Simulation summary

formula, case, method, remark, energy of adsorption before reaction (negative = favourable) [eV], product energy relative to the separated reactants [eV]
α-cristobalite SiO2(101) with 4.9 single silanols per nm², "etch step (*O)3Si(SH) + H2O(g) → (*O)2Si(OH)(SH) + *OH (H2O breaking the Si-O back bond), 1.63 nm² cell", HSE06-D3(BJ)//r²SCAN+rVV10 with a ωB97M-V cluster correction, not checked against measurements, -0.55, 0.98